- Al1 C1 Y3 [Pm3̄m, cubic]: optB88-vdW atomic volume 23 Å3/atom